Within HSE, Mg6S3OSe2 (P1, #1) is found to have an energy of formation of -1.64 eV per atom.